| compound | space group | theory | remark | formation energy per atom [eV per atom] |
|---|---|---|---|---|
| MoRuAu | I4mm | DFT-LDA | - | 0.23 |
| intermetallic TaCu5 | P4/mmm | DFT (PBEsol) | - | 0.06 |
| niobium titanium aluminum boride (NbTi2AlB) | P4/mmm | MS-B86bl | - | -0.31 |
| Sb2SiO5 | Cmc2_1 | r2SCAN meta-GGA | doubtful: it relaxed to a cell whose proportions differ from the given one's by over 8% | -1.95 |
| NaGeP | R3m | DFT-LDA | - | -0.31 |
| RuMoCN | Amm2 | PET-OMat-S (machine-learned potential) | - | 0.12 |
| yttrium gold germanide (YAu2Ge2) | I4/mmm | WC | - | -0.52 |
| sodium radium phosphide (Na4RaP2) | R-3m | HSE06 hybrid DFT | - | -0.55 |
| SnGe6C | Pm | HSE06 hybrid DFT | - | 0.36 |
| MgZn5Se6 | Cm | r²SCAN+D3(BJ) | - | -0.92 |
| magnesium gallium silicide (Mg2GaSi) | Amm2 | DFT (PBEsol) | - | -0.12 |
| ordered ZrVSn0.25Ge0.75 | I4mm | optPBE-vdW | - | -0.54 |